formula & space group & method & ΔE_f [eV atom⁻¹] \\
\hline
MgMnF₆ & R3̄ & r2SCAN+U & -3.05 \\
Ag₂HgO₂ & I4₁/a & r2SCAN meta-GGA & -0.20 \\